{"compound": "hydrogen interstitial defect in a-In-Zn-O, In/Zn = 1/5", "method": "DD-PBE0", "remark": "a learned potential made the glass; not checked against measurements; only 9 of 24 sites gave a value; a larger cell would probably lower r2SCAN's barrier at most sites", "standard deviation over sites of the lowest single-hop barrier (charge -1, from H on metal to a hydroxyl) [eV]": 0.21}